1. YSiAsO6 (P312): DFT (r2SCAN) shear modulus 102 GPa, Young's modulus 261 GPa